DFT results

Ga1 N2 Sc1 (P2/m), (100)-plane biaxial strain: -2.4% by RS-DDH -> calculated direct band gap 2.331 eV
Al4 Co3 Rh1 (P4/mmm) by r2SCAN -> mean atomic volume 11.8 Å³ per atom
Sc2InN3 (Immm), at 5 GPa by BEEF-vdW -> lowest optical phonon frequency at Γ (imaginary shown as negative) 136.9 1/cm
Be1 S2 Te2 Zn3 (C2) by MACE-MPA-0 (machine-learned potential) -> Hill-averaged shear modulus GH 29.75 GPa, Young's modulus (Voigt–Reuss–Hill average) 75.95 GPa, maximum zone-centre phonon frequency ω_max of the modelled cell 420.9 1/cm, alloy formation enthalpy from the I-42m parent compounds BeZn3Te4 and BeZn3S4 45.09 meV/atom, Poisson's ratio (Hill) 0.276, longitudinal acoustic velocity (polycrystalline average) 4.496 km/s
Ga1 Y1 Zn1 (P63mc), under 12 GPa by PBEsol -> calculated bandgap 0.00 eV
Ba2 Mn1 O6 Te1 (Fm-3m) by BEEF-vdW (remark: not the ground state) -> calculated bandgap 0.00 eV
CuIn3As2S2 (P-4m2) by r2SCAN+SOC -> formation enthalpy -0.50 eV/atom
Ag1 Zn2 Zr1 (Amm2) by PBEsol -> lowest optical phonon frequency at Γ (imaginary shown as negative) 74.20 1/cm, total EPC strength λ 0.583, average distance an electron travels between collisions at 300 K 4.296 nm
Hg1 S2 Zn1 (I-42d) by CAM-B3LYP -> calculated bandgap 4.15 eV
Ga1 In1 N2 (R-3m), (10-10)-plane biaxial strain: +1.6% by N12 -> E_strained − E_unstrained 4.746 meV/atom, direction-averaged in-plane stress σip (positive for tension) 5.032 GPa
Cu1 K1 Mg1 S2 (P2/c) by PBEsol -> ⟨ε∞⟩ 4.479, n∞ (orientational average) 2.116, lowest optical phonon frequency at Γ (imaginary shown as negative) 12.22 1/cm
ScPtF6 (P-1) by PBEsol -> Debye temperature ΘD from the average sound velocity 255.4 K
PbWO4 (I41/a), on the lattice of CaWO4 by LDA -> calculated direct band gap 2.813 eV; vs lab value: unstrained PbWO4 (scheelite, I41/a): band gap 3.9 eV
Zr2TaSn (Cmcm) by HISS -> mean atomic volume 20.8 Å³ per atom
In3AlSe6 (R3), -1.5% biaxial strain in the (0001) plane by r2SCAN -> relative change in the (0001) interplanar spacing 1.211 %
Ag2 B1 Ga1 S4 (I-4) by LDA -> orientationally averaged effective hole mass (harmonic average) 0.719 m₀
Na3H2F (P-3m1) by r2SCAN+D3(BJ)+SOC -> mean atomic volume 12.7 Å³ per atom
Ni2 Ru1 W1 (I4/mmm) by r2SCAN -> mean atomic volume 12.5 Å³ per atom
Mg5 Se2 Te3 (I-4m2) by PBEsol+D3(BJ) -> mean atomic volume 29.2 Å³ per atom
Hf1 In1 Pd6 (P4/mmm) by PBEsol -> incompressibility 185 GPa
Ba2 Ni3 S5 (Cmmm) by r2SCAN -> density 4.316 g/cm³, average nearest-neighbour interatomic distance 2.395 Å, a 4.477 Å, unit cell dimension b 23.95 Å, unit-cell edge length c 4.385 Å, mean bond length between the Ni site and its 4 nearest neighbours 2.279 Å
Mo4 Rh1 Ru1 W2 (Pmmm) by PBEsol -> lowest optical phonon frequency at Γ (imaginary shown as negative) 81.62 1/cm
Br4 O1 Rb1 V1 (C2) by r2SCAN (remark: doubtful) -> ⟨ε∞⟩ 3.939, n∞ (orientational average) 1.985
Au1 Pt1 Sc1 Zn1 (F-43m) by LAK -> DOS near EF (about ±0.2 eV) 0.430 states/eV per atom, mean magnitude of the group velocity on the Fermi surface 8.480 10⁵ m/s